crystal; symmetry; functional; result
Bi2O2(BO3); Cmc2_1, #36; r2SCAN; "ratio of the second-largest to the largest principal plasma energy 0.67; flat-surface absorptance averaged over the solar spectrum 77 %; visible light transmission (VLT) at 10 nm film thickness 82 %; Q_LSP (−ε′/ε″) at 633 nm 0.00; 633 nm reflectivity 11 %; variation of reflectance R with polarisation at 633 nm 6 points"
ScCo3C; Pm-3m, #221; r2SCAN; "ratio of the second-largest to the largest principal plasma energy 1; flat-surface absorptance averaged over the solar spectrum 53 %; visible light transmission (VLT) at 10 nm film thickness 23 %; Q_LSP (−ε′/ε″) at 633 nm 0.00; 633 nm reflectivity 51 %; variation of reflectance R with polarisation at 633 nm 0 points"
Y3Cu2Ga7; Cmmm, #65; r2SCAN; "ratio of the second-largest to the largest principal plasma energy 0.93; flat-surface absorptance averaged over the solar spectrum 38 %; visible light transmission (VLT) at 10 nm film thickness 25 %; Q_LSP (−ε′/ε″) at 633 nm 0.22; 633 nm reflectivity 58 %; variation of reflectance R with polarisation at 633 nm 7 points"
Fe5GaAl4; P4/mmm; r2SCAN; "ratio of the second-largest to the largest principal plasma energy 1; flat-surface absorptance averaged over the solar spectrum 45 %; visible light transmission (VLT) at 10 nm film thickness 21.4 %; Q_LSP (−ε′/ε″) at 555 nm 0.00; 555 nm reflectivity 53 %; variation of reflectance R with polarisation at 555 nm 9 points"
Y5InTe4; I4/m, #87; r2SCAN+rVV10; "ratio of the second-largest to the largest principal plasma energy 0.87; flat-surface absorptance averaged over the solar spectrum 58 %; visible light transmission (VLT) at 200 nm film thickness 0.00 %; Q_LSP (−ε′/ε″) at 555 nm 0.00; 555 nm reflectivity 36 %; variation of reflectance R with polarisation at 555 nm 4 points"
L10-ordered MnGa; -; r2SCAN+rVV10; "ratio of the second-largest to the largest principal plasma energy 0.69; flat-surface absorptance averaged over the solar spectrum 45 %; visible light transmission (VLT) at 10 nm film thickness 27 %; Q_LSP (−ε′/ε″) at 633 nm 0.00; 633 nm reflectivity 49 %; variation of reflectance R with polarisation at 633 nm 2 points"
W2Mn3Si; P63/mmc; r2SCAN; "ratio of the second-largest to the largest principal plasma energy 0.81; flat-surface absorptance averaged over the solar spectrum 40 %; visible light transmission (VLT) at 200 nm film thickness 0.00 %; Q_LSP (−ε′/ε″) at 555 nm 0.04; 555 nm reflectivity 58 %; variation of reflectance R with polarisation at 555 nm 4 points"
Sb4PSe7; P-3m1; r2SCAN; "ratio of the second-largest to the largest principal plasma energy 1; flat-surface absorptance averaged over the solar spectrum 37 %; visible light transmission (VLT) at 10 nm film thickness 9 %; Q_LSP (−ε′/ε″) at 633 nm 0.00; 633 nm reflectivity 64 %; variation of reflectance R with polarisation at 633 nm 1 points"